{"compound": "Ru4Ir4Ni", "space_group": "I4/mmm", "system": "(110) surface plane, t_film = 11.3 Å", "method": "PBEsol", "vacuum work function [eV]": 5.37}
{"compound": "YCu2Si2", "space_group": "Fmmm", "method": "rev-vdW-DF2", "density of electronic states g(E) within roughly 0.4 eV on either side of the Fermi level [states/eV per atom]": 0.229}
{"compound": "PtAu3", "space_group": "P4/mmm", "method": "EAM (force field)", "volume per atom [Å3/atom]": 17.6}
{"compound": "In6NAs5", "space_group": "Cm", "system": "neutral In vacancy (V_In) (site 2 of 4), calculated in a cell of 36 atoms", "method": "LDA", "calculated energy of the lowest unoccupied state relative to the highest occupied state [eV]": 0.000}
{"compound": "Ge2SbTe4", "space_group": "C2/m", "method": "PBEsol", "calculated band gap [eV]": 0.00}
{"compound": "CaRuRhC2", "space_group": "I-4m2", "system": "Ag substituting for Ru, 1 in 5", "method": "MACE-MPA-0 (machine-learned potential)", "substitution energy [eV]": 2.24}
{"compound": "LaBi2AlO6", "space_group": "R3", "system": "Sr substituting for La, 1 in 4", "method": "PBEsol", "total spin magnetic moment of the cell [Bohr magnetons]": 1, "largest on-site spin moment [Bohr magnetons]": 0.130}
{"compound": "SrTl2SnCl6", "space_group": "R3", "system": "neutral Sr-on-Tl antisite (Sr_Tl) (site 2 of 2), calculated in a cell of 30 atoms", "method": "DD-RSH-CAM", "remark": "doubtful", "calculated maximum bandgap in the neighbourhood of the Fermi energy [eV]": 2.760}